DFT results

Q: What does LDA give for a two-dimensional (2D) nanosheet of SnGeSe2 (Pmc2_1) (1 ML) (remark: doubtful)?
A: The ionization energy is 5.06 eV.

Q: What does PBE give for the (100) face of GeTiO4 (P-42_1m) (4.6 Å thick film)?
A: The ionization energy is 8.13 eV.

Task: estimate the LDA result for a two-dimensional (2D) nanosheet of SiP (silicon monophosphide) (C2/m) (number of layers: 2).
Answer: ionization energy 5.51 eV

Q: What does HSE06@PBE give for the (001) face of reidite (zirconium(IV) silicate) (8.0 Å thick film)?
A: The ionization energy is 8.70 eV.